First-principles data

Task: estimate the DFT-HSE06 result for triclinic Mo$_{2}$O$_{2}$(PO$_{4}$)(P$_{2}$O$_{7}$) in #2.
Answer: computed minimum direct band gap 1.44 eV

Task: estimate the DFT-HSE06 result for monoclinic C$_{13}$H$_{23}$BrO in #4.
Answer: computed minimum direct band gap 5.55 eV and computed band gap including spin-orbit coupling 5.55 eV

Q: What does DFT-HSE06 give for triclinic C$_{14}$H$_{9}$Cl$_{2}$N in #2?
A: The computed minimum direct band gap is 3.40 eV and the computed band gap including spin-orbit coupling is 3.32 eV.

Task: estimate the DFT-HSE06 result for Tl2AgScF6 in I4/m.
Answer: computed minimum direct band gap 4.58 eV, computed band gap including spin-orbit coupling 4.19 eV and computed lowest direct energy gap with spin–orbit effects 4.35 eV

Q: What does DFT-HSE06 give for Na2SrThF8 in I-4m2?
A: The computed minimum direct band gap is 9.00 eV, the computed band gap including spin-orbit coupling is 8.98 eV and the computed lowest direct energy gap with spin–orbit effects is 8.98 eV.

Q: What does DFT-HSE06 give for cubic Rb$_{2}$NaIrH$_{6}$ in #225?
A: The computed minimum direct band gap is 3.61 eV, the computed band gap including spin-orbit coupling is 3.17 eV and the computed lowest direct energy gap with spin–orbit effects is 3.26 eV.

Task: estimate the DFT-HSE06 result for Na2Cr2PuS6 in C2/m.
Answer: computed minimum direct band gap 2.19 eV

Task: estimate the DFT-HSE06 result for orthorhombic SrCaZr$_{2}$O$_{6}$ in #65.
Answer: computed minimum direct band gap 4.96 eV and computed band gap including spin-orbit coupling 4.79 eV